PBEsol (partly with r2SCAN force constants) + T-matrix and Boltzmann transport predicts that an As atom occupying an O lattice site in β-gallium sesquioxide (C2/m) (threefold-coordinated O site with two tetrahedral Ga neighbors, -1 charge state, As displaced off-site, free-carrier scattering neglected, defect concentration 1×10²⁰ cm⁻³) (remark: the same calculation in r2SCAN missed its lab check on dopants that give free carriers; the longest shear waves are probably too slow) has an average phonon-defect scattering rate at 1 THz due to the mass difference only of 0.066 ns⁻¹. PBEsol (partly with r2SCAN force constants) + T-matrix and Boltzmann transport predicts that a P atom occupying a Mg lattice site in magnesium monoxide (+3 charge state, 1 × 10²⁰ defects per cm³, excluding phonon scattering by free carriers) (remark: the same calculation in r2SCAN missed its lab check on dopants that give free carriers) has an average phonon-defect scattering rate at 2 THz due to the mass difference only of 0.0078 ns⁻¹, an average phonon-defect scattering rate at 3 THz due to the mass difference only of 0.045 ns⁻¹, an average phonon-defect scattering rate at 4 THz due to the mass difference only of 0.17 ns⁻¹, an average phonon-defect scattering rate at 6 THz due to the mass difference only of 1.6 ns⁻¹, an average phonon-defect scattering rate at 8 THz due to the mass difference only of 15 ns⁻¹ and an average phonon-defect scattering rate at 12 THz due to the mass difference only of 5.3 ns⁻¹. r2SCAN + T-matrix and Boltzmann transport predicts that a W atom occupying a C lattice site in 4H-carborundum (4H, 1×10²⁰ cm⁻³ of neutral W_C(h), relaxed off-center, W_i–V_C-like) (remark: this method missed its lab check) has an average phonon-defect scattering rate at 2 THz due to the mass difference only of 4.3 ns⁻¹, an average phonon-defect scattering rate at 3 THz due to the mass difference only of 52 ns⁻¹, an average phonon-defect scattering rate at 4 THz due to the mass difference only of 700 ns⁻¹, an average phonon-defect scattering rate at 6 THz due to the mass difference only of 140 ns⁻¹, an average phonon-defect scattering rate at 8 THz due to the mass difference only of 64 ns⁻¹ and an average phonon-defect scattering rate at 12 THz due to the mass difference only of 79 ns⁻¹. r2SCAN + T-matrix and Boltzmann transport predicts that a substitutional B atom in cubic diamond (carbon) (-1 charge state, 1 × 10²⁰ defects per cm³, excluding phonon scattering by free carriers) (remark: this method missed its lab check on dopants that give free carriers) has an average phonon-defect scattering rate at 4 THz due to the mass difference only of 0.00042 ns⁻¹, an average phonon-defect scattering rate at 6 THz due to the mass difference only of 0.0022 ns⁻¹, an average phonon-defect scattering rate at 8 THz due to the mass difference only of 0.0074 ns⁻¹, an average phonon-defect scattering rate at 12 THz due to the mass difference only of 0.044 ns⁻¹, an average phonon-defect scattering rate at 16 THz due to the mass difference only of 0.22 ns⁻¹ and an average phonon-defect scattering rate at 24 THz due to the mass difference only of 0.98 ns⁻¹. PBEsol (partly with r2SCAN force constants) + T-matrix and Boltzmann transport gives a Ga atom occupying an In lattice site in bixbyite diindium trioxide (Ia-3) (In(S<sub>6</sub>) site, q = +2, without phonon-carrier scattering, n<sub>def</sub> = 1e20 cm⁻³) (remark: the same calculation in r2SCAN missed its lab check on dopants that give free carriers; rough, as an atom is too loosely held to be harmonic) an average phonon-defect scattering rate at 0.5 THz due to the mass difference only of 0.0026 ns⁻¹, an average phonon-defect scattering rate at 1 THz due to the mass difference only of 0.041 ns⁻¹, an average phonon-defect scattering rate at 1.5 THz due to the mass difference only of 0.21 ns⁻¹, an average phonon-defect scattering rate at 2 THz due to the mass difference only of 0.76 ns⁻¹, an average phonon-defect scattering rate at 3 THz due to the mass difference only of 8.2 ns⁻¹ and an average phonon-defect scattering rate at 4 THz due to the mass difference only of 16 ns⁻¹. HSE06 (partly with r2SCAN force constants) + T-matrix and Boltzmann transport predicts that Ga on Al's site in zinc-blende AlAs (F-43m) (neutral, 1e20 defects/cm³) (remark: the same calculation in r2SCAN missed its lab check) has an average phonon-defect scattering rate at 0.5 THz due to the mass difference only of 0.0053 ns⁻¹, an average phonon-defect scattering rate at 1 THz due to the mass difference only of 0.10 ns⁻¹, an average phonon-defect scattering rate at 1.5 THz due to the mass difference only of 0.76 ns⁻¹, an average phonon-defect scattering rate at 2 THz due to the mass difference only of 5.0 ns⁻¹, an average phonon-defect scattering rate at 3 THz due to the mass difference only of 24 ns⁻¹ and an average phonon-defect scattering rate at 4 THz due to the mass difference only of 13 ns⁻¹. PBEsol (partly with r2SCAN force constants) + T-matrix and Boltzmann transport predicts that a Ge atom occupying an In lattice site in IGZO (R3m) (ordered structure, +1 charge state, defect concentration 1×10²⁰ cm⁻³, electron-phonon scattering neglected) (remark: the same calculation in r2SCAN missed its lab check on dopants that give free carriers; the real, disordered material conducts heat much less well) has an average phonon-defect scattering rate at 0.5 THz due to the mass difference only of 0.0022 ns⁻¹, an average phonon-defect scattering rate at 1 THz due to the mass difference only of 0.034 ns⁻¹, an average phonon-defect scattering rate at 1.5 THz due to the mass difference only of 0.19 ns⁻¹, an average phonon-defect scattering rate at 2 THz due to the mass difference only of 0.48 ns⁻¹, an average phonon-defect scattering rate at 3 THz due to the mass difference only of 11 ns⁻¹ and an average phonon-defect scattering rate at 4 THz due to the mass difference only of 12 ns⁻¹. r2SCAN + T-matrix and Boltzmann transport predicts that a F atom occupying an O lattice site in zinc monoxide (+1 charge state, 1 × 10²⁰ defects per cm³, excluding phonon scattering by free carriers) (remark: this method missed its lab check on dopants that give free carriers) has an average phonon-defect scattering rate at 1.5 THz due to the mass difference only of 0.0017 ns⁻¹, an average phonon-defect scattering rate at 2 THz due to the mass difference only of 0.0053 ns⁻¹, an average phonon-defect scattering rate at 3 THz due to the mass difference only of 0.043 ns⁻¹ and an average phonon-defect scattering rate at 4 THz due to the mass difference only of 0.037 ns⁻¹. r2SCAN + T-matrix and Boltzmann transport predicts that a substitutional Te atom in elemental silicon (q = +1, S = 1/2, n<sub>def</sub> = 1 × 10²⁰ cm⁻³, no scattering by free electrons or holes) (remark: this method missed its lab check on dopants that give free carriers; leaves out scattering by the defect's spin or reorientation; sensitive to a small gap between the defect's levels) has an average phonon-defect scattering rate at 1 THz due to the mass difference only of 0.40 ns⁻¹, an average phonon-defect scattering rate at 1.5 THz due to the mass difference only of 2.8 ns⁻¹, an average phonon-defect scattering rate at 2 THz due to the mass difference only of 17 ns⁻¹, an average phonon-defect scattering rate at 3 THz due to the mass difference only of 330 ns⁻¹, an average phonon-defect scattering rate at 4 THz due to the mass difference only of 88 ns⁻¹ and an average phonon-defect scattering rate at 6 THz due to the mass difference only of 63 ns⁻¹. r2SCAN + T-matrix and Boltzmann transport predicts that a Be atom occupying a B lattice site in zinc-blende boron monoarsenide (-1 charge state, 1 × 10²⁰ defects per cm³, excluding phonon scattering by free carriers) (remark: this method missed its lab check on dopants that give free carriers) has an average phonon-defect scattering rate at 1.5 THz due to the mass difference only of 0.00013 ns⁻¹, an average phonon-defect scattering rate at 2 THz due to the mass difference only of 0.00041 ns⁻¹, an average phonon-defect scattering rate at 3 THz due to the mass difference only of 0.0023 ns⁻¹, an average phonon-defect scattering rate at 4 THz due to the mass difference only of 0.010 ns⁻¹, an average phonon-defect scattering rate at 6 THz due to the mass difference only of 0.034 ns⁻¹ and an average phonon-defect scattering rate at 8 THz due to the mass difference only of 0.0070 ns⁻¹.